Calculated properties

compound	space group	functional	net magnetic moment μ [μB per atom]
Fe-Sn-Al compound FeSnAl	I4mm, No. 107	WC	0.3